{"formula": "Ruddlesden–Popper Sr3Ti2O7", "sg": "I4/mmm", "case": "K substituting for Sr (12-fold site), 1 in 6", "xc": "DFT-r2SCAN", "total spin magnetic moment of the cell [μB]": 0.998, "largest single-site spin moment (m_max) [μB]": 0.184}
{"formula": "Ca2MnSbO6", "sg": "No. 12", "case": "substitutional As impurity at the Sb site, site fraction 1/4", "xc": "PBEsol+U", "remark": "not the ground state", "total spin magnetic moment of the cell [μB]": 16, "largest single-site spin moment (m_max) [μB]": 3.828}
{"formula": "Ag2HgGeS2Se2", "sg": "C2", "case": "Al substituting for Hg, 1 in 4", "xc": "r2SCAN+rVV10", "remark": "doubtful", "total spin magnetic moment of the cell [μB]": 0.232, "largest single-site spin moment (m_max) [μB]": 0.021}
{"formula": "Ag3TeSe3Br", "sg": "No. 160", "case": "substitutional Sb impurity at the Se site, site fraction 1/12", "xc": "DFT-PBEsol", "total spin magnetic moment of the cell [μB]": 1, "largest single-site spin moment (m_max) [μB]": 0.250}
{"formula": "monoclinic LaVO4", "case": "substitutional Ca impurity at the La site, site fraction 1/4", "xc": "DFT-PBEsol", "total spin magnetic moment of the cell [μB]": 1, "largest single-site spin moment (m_max) [μB]": 0.123}
{"formula": "TiIrCoSi", "sg": "F-43m", "case": "Mg substituting for Ti, 25% Mg", "xc": "r2SCAN+rVV10", "remark": "not the ground state", "total spin magnetic moment of the cell [μB]": 6, "largest single-site spin moment (m_max) [μB]": 1.436}
{"formula": "InCu3Ga4O8", "sg": "No. 25", "case": "neutral vacancy on the Ga sublattice (site 1 of 2), 32 atoms per supercell", "xc": "r2SCAN+rVV10", "remark": "doubtful: the moment doesn't fit the electron count, so bands are partly filled on this k-mesh", "total spin magnetic moment of the cell [μB]": 0.812, "largest single-site spin moment (m_max) [μB]": 0.143}
{"formula": "β-BaCu2S2", "case": "substitutional La impurity at the Ba site, site fraction 1/5", "xc": "DFT-r2SCAN", "remark": "doubtful: the moment doesn't fit the electron count, so bands are partly filled on this k-mesh", "total spin magnetic moment of the cell [μB]": 0.778, "largest single-site spin moment (m_max) [μB]": 0.245}
{"formula": "CsRbHOCl", "sg": "Cm", "case": "neutral H vacancy, 30-atom cell", "xc": "r2SCAN+D4", "total spin magnetic moment of the cell [μB]": 1, "largest single-site spin moment (m_max) [μB]": 0.938}
{"formula": "glaserite-type K3YV2O8", "case": "substitutional Cl impurity at the O site (2-fold site), 12.5% Cl-doped", "xc": "PBEsol+SOC", "total spin magnetic moment of the cell [μB]": 1, "largest single-site spin moment (m_max) [μB]": 0.844, "largest orbital moment magnitude on any atom [μB]": 0.029}
{"formula": "Bi3SbSTe5", "sg": "No. 8", "case": "neutral vacancy on the Bi sublattice (site 2 of 3), 30 atoms per supercell", "xc": "DFT (LDA)", "remark": "doubtful: the moment doesn't fit the electron count, so bands are partly filled on this k-mesh", "total spin magnetic moment of the cell [μB]": 0.720, "largest single-site spin moment (m_max) [μB]": 0.179}
{"formula": "Pb8Se3Te5", "sg": "No. 115", "case": "neutral vacancy on the Te sublattice (site 4 of 4), 32 atoms per supercell", "xc": "DFT-r2SCAN", "total spin magnetic moment of the cell [μB]": 0.000, "largest single-site spin moment (m_max) [μB]": 0.000}